Computed values

## δ-Ni3Sb, r2SCAN structure, axes a < c < b
r²SCAN results
areal ballistic conductance for transport normal to the (111) plane: 0.896 ×10¹⁵ S/m²

## otherwise H-covered 4H-SiC(0001), reaction SiH2(g) + CH3* → CH2(SiH3)* (insertion in a surface bond) at a surface Si atom, a neighbouring Si bears H, 0.98 nm² cell
transition-state theory on r2SCAN+rVV10 results
remark: not checked against measurements; a structure isn't fully relaxed
log10 of the rate in s⁻¹ per unoccupied site for gas-phase reactant at 1 Torr crossing the barrier at 1100 °C: 1.0
log10 of the rate in s⁻¹ per unoccupied site for gas-phase reactant at 1 Torr crossing the barrier at 1350 °C: 1.4
log10 of the rate in s⁻¹ per unoccupied site for gas-phase reactant at 1 Torr crossing the barrier at 1600 °C: 1.6

## rocksalt MgO, fluorine–nitrogen complex (F_O–N_O), in its lowest form at each charge
HSE results
remark: the pair may not be bound; the supercell may bias an open shell's anisotropy; not checked against measurements
lower bound over defect orientations of the formation energy change per unit tensile biaxial strain in the (001) plane, charge +2, Fermi level at VBM: -118 meV/%
maximum dE_f/dε over defect orientations for biaxial tensile strain in the (001) plane, q = +2, EF at the VBM: -97 meV/%
strain sensitivity of the defect formation energy under [110] uniaxial tensile stress, signed minimum over orientations (q = +2, Fermi level at VBM): -72 meV/%
max ∂E_form/∂ε for [110] uniaxial stress, tension positive, maximum taken over orientations, charge state q = +2, εF = VBM: -20 meV/%

## the gas-phase ion-pair formation e⁻ + EtNH2 → CH3CHNH2⁺ + H⁻ + e⁻, parent molecule: ethylamine
PBE0-D3(BJ)//ωB97X-D3(BJ) results
remark: not checked against measurements
thermochemical threshold at 0 K: 8.85 eV

## wurtzite Zn0.67Mg0.33O doped with Li on 8.33% of cation sites and charge-compensated by vacancies on 4.17% of the O sites, stress-free, one quasi-random Zn28Mg16Li4O46 cell, single domain
GGA-PBEsol results
remark: not checked against measurements
stiffness matrix element C11: 168 GPa
stiffness matrix element C12: 97 GPa
stiffness matrix element C13: 86 GPa
stiffness matrix element C33: 158 GPa
stiffness matrix element C44: 36 GPa

## heavily doped SiGe (F-43m) with 1.56% substitution of Si by Al ([Al] = 3.7×10²⁰ cm⁻³), ordered alloy, periodic array of neutral dopants, at the undoped r2SCAN lattice, no spin-orbit coupling
r²SCAN results
remark: the same calculation in HSE06 missed its lab check
m_opt (pristine host, rigid-band model, equal hole density): 0.298 mₑ
unscreened intraband plasma energy ħω_p of the dopant-free host with the Fermi level rigidly shifted to the same hole density: 1.30 eV

## tungstenite (WS2) (space group No. 194), chlorine–vacancy complex (Cl_S–Vac_S), 2H polytype, at the measured lattice, charge +1
r²SCAN results
remark: such values missed their lab check, which had only other elements
initial-state W 4f core-level shift (CLS) in binding energy vs. pristine bulk, mean over 2 atoms 1.7 Å from the defect centre: 0.72 eV
W 4f EB(defective) − EB(pristine) in the initial-state picture for an atom 1.8 Å from the defect centre: 0.72 eV
initial-state S 2p core-level shift (CLS) in binding energy vs. pristine bulk, mean over 12 atoms 3.5 Å from the defect centre: 0.54 eV

## amorphous oxide of In and Zn in the atomic ratio 2:1, In atom (with a share of the trapped electrons; neighbours O at 2.05, 2.18, 2.19 and 2.30 Å; nearest metal In at 2.83 Å; 2.03 Å from the defect) at an O vacancy (charge 0; the missing O was bonded to 3 In; nearest metals In at 1.6 Å, In at 2.0 Å, In at 2.3 Å, In at 3.6 Å and In at 3.6 Å)
r²SCAN results
remark: a learned potential made the glass; it may ionize in a larger cell
s-electron gain inside the atomic sphere vs. the same atom with no defect: 0.08

## the reaction NH3* → NH2* + H* on Ru(0001) precovered with 2.5 acac per nm², 1.59 nm² cell, acac: acetylacetonate
r2SCAN+rVV10//rev-vdW-DF2 results
remark: not checked against measurements
surface reaction energy ΔE, each adsorbate in its own cell: -0.04 eV

## Cl_O defect in a-Ga-Zn-O (Ga/Zn = 2/1), at an O site originally bonded to Ga at 1.84 Å, Ga at 1.86 Å, Ga at 1.87 Å
r²SCAN results
remark: a learned potential made the glass; not checked against measurements; one site in one model
reaction energy for filling the oxygen vacancy with ½Cl2 (charge state 0 → +1, Fermi level at the CBM, negative if favorable): -1.23 eV
reaction energy for filling the oxygen vacancy with ½Cl2 (charge state +2 → +1, Fermi level at the CBM, negative if favorable): -2.56 eV

## intermediate in the aqueous cleavage of the In-Sb bond of InCl2(H2O)-SbH2 (a cluster model of InSb) by acid hydrolysis with H3O⁺, 3 further explicit waters, etchant at 1 mol/L, hydrolysis; at this point: with the bond whole and no new group other than water on the metal
ωB97M-V/SMD//B3LYP-D4 results
In-Sb WBO (bond to leaving group): 0.58
IAO charge on the central In atom: 1.17 e
charge of the departing Sb atom in the intrinsic atomic orbital basis: 0.58 e

## bare W(110), Cl atom (in Cl3W; bonded to W, and to 2 W of the surface) of reacted WCl5 (split into Cl3W (on W) and 2 × Cl (on W)), coverage 0.88 per nm²
r2SCAN+rVV10 results
remark: other products may be lower
d_Cl-W: 2.55 Å
smallest r(Cl–W) to a substrate atom: 2.53 Å
d_max(Cl–W_surf): 2.62 Å
vertical offset Δz from the highest non-H atom of the pre-adsorption surface: 2.1 Å

## hydroxylated monoclinic ZrO2(-111), with 4.5 bridging OH per nm², reaction MoCl5 → MoCl4* + Cl* at a full inhibitor layer of butylphosphonic acid (bound by BuPO3H2 + OH* → PC4H10O3* + H2O; 4.5 per nm²), less one molecule per cell,, 1.33 nm² cell
HSE06-D3(BJ)//r2SCAN+rVV10 results
remark: not checked against measurements; an unconfirmed saddle; the reference layer relaxed to a lower form
saddle-point energy relative to the isolated reactants: 0.48 eV
activation energy from the adsorbed state: 1.32 eV
ΔETS, inhibited minus uninhibited surface, each at its best site: 3.90 eV

## pseudomorphic Co on clean Ta-terminated θ-TaN(0001), 3 monolayers
r2SCAN+rVV10 results
remark: the slab's magnetism may be an artefact
vacuum level relative to the Fermi level: 4.16 eV
shortest bond from the contact layer to a substrate Ta atom: 2.66 Å
average Bader charge of the first-layer atoms: -0.30 e
abs(μ_spin) per atom (Hirshfeld, top layer): 2.16 μB
d-band center of the top layer relative to the Fermi level: -1.96 eV

## bare a-Al2O3 slab, reaction Al* + Hhfac(g) → Al(hfac)* + H* (on O) at a top Al atom (originally bonded to 3 O), 1.11 nm² cell
RPBE//r2SCAN+rVV10 results
remark: not checked against measurements; one patch of a glass that a learned potential made
reaction energy for uptake of the ligand: -1.82 eV

## amorphous oxide of In and Zn in the atomic ratio 1:1, O atom (bonded to 3 In and 1 Zn at 2.04 to 2.34 Å), defect-free, quenched sample 1
r²SCAN results
remark: such values missed their lab check; a learned potential made the glass
nuclear quadrupole coupling constant C_Q of ¹⁷O: 3.95 MHz
quadrupolar asymmetry parameter ηQ: 0.47